DFT results

Within r2SCAN meta-GGA, orthorhombic HfRhAu2 [#59] is found to have a bare conduction-electron plasma energy Ep of 4.07 eV, a minimum Drude plasma frequency over polarization directions of 3.21 eV, an energy of the lowest plasmon mode of 12.12 eV, a solar absorptance αs (opaque) of 47 %, a visible transmittance T_vis at a film thickness of 10 nm of 24 % and a spectral width of the hyperbolic regime of 0.00 eV.
Within r2SCAN meta-GGA, tetragonal Zr3Zn2 [#123] is found to have an elastic modulus c11 of 155 GPa, an elastic modulus c12 of 78.3 GPa, an elastic modulus c13 of 93.1 GPa, an elastic modulus c33 of 134 GPa, an elastic modulus c44 of 76.7 GPa and an elastic modulus c66 of 57.6 GPa.
Within r2SCAN meta-GGA, monoclinic LiIr(SO4)2 [#12] is found to have a S quadrupolar coupling magnitude of 5.34 MHz and a highest nuclear quadrupole resonance frequency of sulfur of 2.70 MHz.
Within r2SCAN meta-GGA, tetragonal KAgC2 [#123] is found to have an electron density-of-states effective mass of 1.2 mₑ, a 300 K effective density of conduction-band states NC of 3.2e+19 per cm³, an energy distance from the lowest conduction band to the next of 2.00 eV, a hole effective mass mp* of 1.3 mₑ, a density-of-states mass md* for holes of 2.0 mₑ and an effective density of states for holes at T = 300 K of 6.9e+19 per cm³.